Computed values

the pre-reaction complex of the gas-phase protolysis Ta(CH₃)₃Cl₂ + CH₃CH₂OH → Ta(CH₃CH₂O)(CH₃)₂Cl₂ + CH₄ (S = 0) was studied in ωB97X-D3(BJ), where its entropy relative to the separated reactants at 298 K and 1 bar equals -164.8 J/(mol K) and its total Hirshfeld charge of the reactant 1 fragment equals -0.19 e.

Within ωB97X-D3(BJ), the reactant complex (RC) for the ligand-exchange reaction YCl₃ + AlH(CH₃)₂ → YHCl₂ + Al(CH₃)₂Cl in the gas phase (S = 0) is found to have an entropy relative to the separated reactants at 298 K and 1 bar of -178.1 J/(mol K), a d(Y–C) of the additional bond between the reactants of 2.43 angstrom, an Y–C Mayer BO (additional inter-reactant bond) of 0.51 and a total Hirshfeld charge of the reactant 1 fragment of -0.01 e.

the reactant complex of the gas-phase abstraction Cu(P(CH3)3)(acac) + CH3 → Cu(P(CH2)(CH3)2)(acac) + CH4 (doublet; acac: acetylacetonate) was studied in ωB97X-D3(BJ), where its entropy relative to the separated reactants at 298 K and 1 bar equals -146.2 J/(mol K), its d(Cu–C) of the additional bond between the reactants equals 1.99 angstrom, its Cu–C Mayer BO (additional inter-reactant bond) equals 0.89, its total Hirshfeld charge of the reactant 1 fragment equals 0.28 e and its fragment spin population of reactant 1 equals 0.74.

Within ωB97X-D3(BJ), the product complex of the gas-phase protolysis Zr(N(CH3)2)4 + CH3OH → Zr(N(CH3)2)3(CH3O) + HN(CH3)2 (singlet) is found to have an entropy relative to the separated reactants at 298 K and 1 bar of -167.7 J/(mol K) and a total Hirshfeld charge of the reactant 1 fragment of 0.13 e.

Within ωB97X-D3(BJ), an intermediate of the gas-phase ligand exchange Ir(cod)Cp + AlCl3 → Ir(cod)Cl + AlCpCl2 (singlet, with both the old and the new bonds; cod: 1,5-cyclooctadiene) is found to have an entropy relative to the separated reactants at 298 K and 1 bar of -180.7 J/(mol K) and a total Hirshfeld charge of the reactant 1 fragment of 0.20 e.

the reactant complex (RC) for the ligand-exchange reaction MoH₂(O)Cl₂ + AlH₃ → MoH₃(O)Cl + AlH₂Cl in the gas phase (S = 0) was studied in ωB97X-D3(BJ), where its entropy relative to the separated reactants at 298 K and 1 bar equals -153.2 J/(mol K), its d(Mo–Al) of the additional bond between the reactants equals 2.76 angstrom, its Mo–Al Mayer BO (additional inter-reactant bond) equals 0.29, its d(O–Al) of the additional bond between the reactants equals 1.86 angstrom, its O–Al Mayer BO (additional inter-reactant bond) equals 0.66 and its total Hirshfeld charge of the reactant 1 fragment equals -0.04 e.

Within ωB97X-D3(BJ), the pre-reaction complex of the gas-phase protolysis Ta(CH₃O)(CH₃)₂Cl₂ + CH₃OH → Ta(CH₃O)₂(CH₃)Cl₂ + CH₄ (S = 0) is found to have an entropy relative to the separated reactants at 298 K and 1 bar of -167.2 J/(mol K) and a total Hirshfeld charge of the reactant 1 fragment of -0.21 e.

the product complex (PC) for TaHF₄ + H₂ → TaH₂F₃ + HF (protolysis, gas phase) (S = 0) was studied in ωB97X-D3(BJ), where its entropy relative to the separated reactants at 298 K and 1 bar equals -94.6 J/(mol K) and its total Hirshfeld charge of the reactant 1 fragment equals -0.12 e.